Simulation summary

Ru2Ge3 (C2/c, no. 15) | PET-OMat-S (machine-learned potential) | bulk modulus K 123 GPa
ordered Al0.6In0.4P0.4Sb0.6 (Cm, no. 8) | r2SCAN | crystallographic density Dx 4.416 g/cm^3 | ⟨dNN⟩ 2.496 angstrom | lattice parameter along the a axis 14.14 angstrom | lattice parameter b 4.298 angstrom | cell parameter along the c axis 10.46 angstrom | β (conventional cell) 119.2 degrees
Li2MnTeO6 (R3, no. 146), spins up-up-down | PBEsol | net magnetic moment μ 0.10 μ_B/atom
GeAsSe (Pnna, no. 52), +2.25% biaxial strain in the (001) plane | HSE06+D3(BJ) | calculated smallest direct gap 2.157 eV
NbMo3CN3 (P3m1, no. 156) | HSE06 (remark: doubtful: it includes the strain energy of another functional's geometry) | ΔEf -0.48 eV atom⁻¹
Li3YSb2 (P-3m1, no. 164) | r2SCAN | ΔEf -0.99 eV atom⁻¹
Nb3V (Cmcm), -1% uniaxial strain along [001] | r2SCAN | density of states within about 0.2 eV of the Fermi energy 1.456 states/eV per atom | E(ε) − E(0) 0.810 meV atom⁻¹ | uniaxial tensile stress (negative in compression) -1.355 GPa
C18H10Cl2 (P-1), at 4 GPa | r2SCAN+D3(BJ) (remark: doubtful: two programs disagree under rVV10) | harmonic mean of the directional hole effective masses 1.901 m0
CuGeO3 (R3c) | optB86b-vdW | net magnetic moment μ 0.20 μ_B/atom
α-PbO2-type GeO2 | LDA | conduction-band effective mass 0.22 m0
SrCu2GeS4 (P3_221, no. 154), +3% uniaxial strain along [11-20] | SevenNet-l3i5 (machine-learned potential) | E(ε) − E(0) 3.525 meV atom⁻¹ | uniaxial tensile stress (negative in compression) 1.784 GPa
AgTaI6 (C2/m, no. 12) | PBE0 (remark: doubtful) | calculated band gap 1.58 eV